DFT results

| crystal | symmetry | system | method | remark | E_surf [J/m²] |
|---|---|---|---|---|---|
| ordered Hg0.5Zn0.5O | I-42d | (110) surface, 3.5 Å film | vdW-DF3-opt1 | doubtful: it includes the strain energy of another functional's geometry | 0.60 |
| Y2PdGa | Fm-3m | (110) surface, 7.4 Å film | DFT-LDA | - | 1.19 |
| V3Zn3Al | P63/m | (0001) surface, 10.9 Å film | BLYP | doubtful: it includes the strain energy of another functional's geometry | 1.30 |
| RbSrSb | P4/nmm | (100) surface, 8.4 Å film | DFT (PBEsol) | - | 0.41 |
| Cd2Hg3S3Se2 | Imm2 | (010) surface, 8.5 Å film | SOGGA | doubtful: it includes the strain energy of another functional's geometry | 0.26 |
| stannous oxide | P212121 | (010) surface, 8.2 Å film | HSE06 hybrid DFT | - | 0.44 |
| RbScS2 | R-3m | (11-20) surface, 9.5 Å film | r²SCAN+D3(BJ)-ATM | - | 0.69 |
| SrSc4Ni5 | P4/mmm | (110) surface, 9.0 Å film | r²SCAN+rVV10 | - | 1.32 |
| V4CrMn | P4/mmm | (110) surface, 4.1 Å film | MACE-MPA-0 (machine-learned potential) | - | 2.56 |
| MgRh4Se8 | F-43m | (001) surface, 5.2 Å film | PET-MAD-S 1.6 (machine-learned potential) | - | 0.39 |
| V2MoPd | P4/mmm | (110) surface, 10.8 Å film | HSE12s+SOC | doubtful: it includes the strain energy of another functional's geometry | 2.18 |
| Ti5In | Amm2 | (010) surface, 8.8 Å film | MACE-MPA-0 (machine-learned potential) | - | 1.58 |
| TiHfCN | P4/mmm | (110) surface, 8.8 Å film | optB88-vdW | doubtful: it includes the strain energy of another functional's geometry | 1.77 |
| Ta2Au | Fmmm | (100) surface, 9.1 Å film | DFT-LDA | doubtful: it includes the strain energy of another functional's geometry | 2.70 |
| PbBrI | Pnma | (110) surface, 10.0 Å film | r2SCAN meta-GGA | - | 0.21 |
| Ca3Ag2Ge4 | C2/m | (010) surface, 6.5 Å film | r2SCAN meta-GGA | - | 0.89 |
| Ta5VMo4 | P4/mmm | (110) surface, 9.0 Å film | r²SCAN+SOC | doubtful: it includes the strain energy of another functional's geometry | 2.79 |
| germanium ditelluride | I-42d | (110) surface, 12.3 Å film | DFT (PBEsol) | - | 0.32 |
| IrZn8 | I4/mmm | (100) surface, 4.1 Å film | DFT (PBEsol) | - | 1.10 |
| Nb2Ru3Al | P4/mmm | (110) surface, 4.4 Å film | MACE-MPA-0 (machine-learned potential) | - | 1.90 |
| CrCoP | Pnma | (010) surface, 3.5 Å film | r2SCAN meta-GGA | doubtful: it includes the strain energy of another functional's geometry | 2.26 |
| rock salt scandium monoselenide | Fm-3m | (110) surface, 15.3 Å film | HISS | doubtful: it includes the strain energy of another functional's geometry | 0.83 |
| Sc3RuGa2Al3 | P-62m | (10-10) surface, 5.7 Å film | HSEsol | doubtful: it includes the strain energy of another functional's geometry | 1.82 |
| VRh2 | Pnma | (010) surface, 8.1 Å film | PET-OMat-S (machine-learned potential) | - | 2.23 |
| ordered In0.75Al0.25Sb | P3m1 | (11-20) surface, 4.5 Å film | PET-OMAD-S (machine-learned potential) | - | 0.39 |
| Cu2Ru3O8 | C2/m | (100) surface, 14.1 Å film | r2SCAN meta-GGA | - | 0.41 |
| Y3Au5 | P-62m | (10-10) surface, 6.3 Å film | PET-OMat-S (machine-learned potential) | - | 1.08 |
| Sc6Ru5Ag | Immm | (001) surface, 6.7 Å film | r2SCAN meta-GGA | - | 2.20 |
| V5Cr4Zn | P4/mmm | (101) surface, 8.6 Å film | r²SCAN+rVV10 | - | 3.42 |
| MgLa2IrO6 | P21/c | (010) surface, 11.2 Å film | MACE-MPA-0 (machine-learned potential) | - | 1.12 |
| RbAuS2 | Cmcm | (100) surface, 14.2 Å film | HSE06 hybrid DFT | - | 0.17 |
| Al3PAsSb | C2221 | (100) surface, 8.7 Å film | r²SCAN+D3(BJ) | doubtful: it includes the strain energy of another functional's geometry | 1.36 |